Within r2SCAN meta-GGA, a dilute Sc dopant in CoRu (Pmma) is found to have a Sc solution enthalpy of -0.71 eV, a ΔH_sol(Sc) at saturation of 0.50 eV and a lattice volume change per dissolved scandium atom of 5.0 Å3. In17NbSe27 (P1) was studied in r2SCAN meta-GGA, where its volume equals 27.2 Å^3/atom. Within HSE06 hybrid DFT, BaPbOTe (C2/m) is found to have a calculated direct band gap of 2.40 eV. the Nd5Ir2Pb(101) surface (I4/mcm) was studied in r2SCAN meta-GGA, where its surface energy σ equals 0.95 J/m². Within r2SCAN+rVV10, PbFCl-type bismuth oxybromide is found to have a ΔE_vac across an isolated layer of 0.00 eV. Within DD-r2SCANH, KPrO2 (R-3m) (remark: 4f levels left out) is found to have a calculated bandgap energy of 6.39 eV. the AgMg2InSe4(11-1) surface (Cm) was studied in r2SCAN+rVV10, where its surface energy σ equals 0.50 J/m². Mg4Rh7Ge6 (Im-3m) was studied in r2SCAN meta-GGA, where its net spin moment equals 0.00 μB per atom. Within a hydrogen-like model (on r2SCAN's band mass), the Bi_Mg defect in MgCd7O8 (P3m1) (remark: a hydrogen-like estimate) is found to have a depth of the defect donor level from the conduction band edge (HSE06 hybrid functional) of 0.02 eV. Within r2SCAN meta-GGA, the BiCu3Ni4O12(110) surface (Im-3) is found to have an E_ads(H) from r2SCAN of -2.19 eV. AgInSeS (I212121) was studied in HSE06 hybrid DFT, where its calculated bandgap energy equals 1.22 eV. Ho3GeSi4 (P-62c) was studied in GGA-PBEsol, where its ρ equals 7.39 g/cm^3, its E_hull (compound itself excluded from the hull) equals 12 meV atom⁻¹ and its DOS at the Fermi level equals 0.25 per eV per atom.